Computed values

La₄Sn₂C (I4/mmm) by r2SCAN -> N_5d(EF) of La in states/(eV·La atom) 0.13, N_4f(EF) of La in states/(eV·La atom) 0.021, N_5s(EF) of Sn in states/(eV·Sn atom) 0.001, N_5p(EF) of Sn in states/(eV·Sn atom) 0.073, N_2p(EF) of C in states/(eV·C atom) 0.070
Pd₁₂Cu₆Al (R-3) by r2SCAN -> maximum ρλ over the transport axes 21.6 ×10⁻¹⁶ Ω m²
LaPdPtIn (P6₃mc) by r2SCAN -> elastic stiffness constant C11 159 GPa, elastic stiffness constant C12 93.5 GPa, elastic stiffness constant C13 68.5 GPa, elastic stiffness constant C33 124 GPa, elastic stiffness constant C44 32.8 GPa
Ba(BF4)2 (R-3m) by r2SCAN -> calculated lowest direct bandgap 9.70 eV
ZrNiCd (Cmcm) by r2SCAN -> maximum ρλ over the transport axes 68.3 ×10⁻¹⁶ Ω m²
Ca2CoNi3As4 (P-4m2) by r2SCAN -> calculated Eg 0.0 eV
C₁₅H₁₇FN₂O₂ (P-1) by r²SCAN+rVV10 shifted to the HSE06 gap -> index of refraction at 27° to the b-axis for a wavelength of 589 nm 1.56, refractive index at 589 nm in a direction 34° from the a axis 1.90, 589 nm refractive index for polarization 49° off the c-axis 1.93
Ca₃Rh₂Bi₃ (Cmcm) by r²SCAN+rVV10 -> mean imaginary part of the interband dielectric function from 800 to 2500 nm 19